Calculated properties

Within DFT (PBE), Sr2ZrPbO6 [P4/mmm] is found to have a lowest optical phonon at the zone centre (negative if imaginary) of -172.1 cm⁻¹.